Within HSE, Br4 C1 Mg1 Y2 (space group R-3m, #166) is found to have a calculated band gap Eg of 1.63 eV.
Within r²SCAN, Br2 Ca1 Hg1 O1 (space group P21/m, #11) is found to have a net magnetic moment μ of 0.00 μB per atom.